When tetragonal VAgLiKTe4 (I-4) is calculated with HSE06, the ΔE_f is -0.54 eV per atom.

We ran r²SCAN on triclinic Mg2Si2P2SbAs (P1) and found that its ΔE_f is -0.37 eV per atom.

When tetragonal AgKC2 (P4/mmm) is calculated with HSE06, the ΔE_f is 0.33 eV per atom.

We ran PBEsol on monoclinic Pb2KCsO3 (C2) and found that its ΔE_f is -1.26 eV per atom.

When cubic VTi3C4 (Pm-3m) is calculated with RPA@r²SCAN, the ΔE_f is -0.79 eV per atom.

We ran SevenNet-l3i5 (machine-learned potential) on Ta2Ti3Mn (R-3m) and found that its ΔE_f is -0.08 eV per atom.

When LaYSe3 (Pnma) is calculated with HSE06 (remark: doubtful: it includes the strain energy of another functional's geometry), the ΔE_f is -2.22 eV per atom.

When hexagonal Sc2As (P-62m) is calculated with HSE06, the ΔE_f is -1.08 eV per atom.

When monoclinic GaSc5N6 (Cm) is calculated with r²SCAN+D3(BJ)-ATM (remark: doubtful: it includes the strain energy of another functional's geometry), the ΔE_f is -1.65 eV per atom.

We ran LDA on tetragonal Al6Rh4NbTa (I4/mmm) and found that its ΔE_f is -0.81 eV per atom.

We ran HSE06 on Ti3C2Si (P63/mmc) and found that its ΔE_f is -0.99 eV per atom.

When W2Al (I4/mcm) is calculated with LDA, the ΔE_f is 0.19 eV per atom.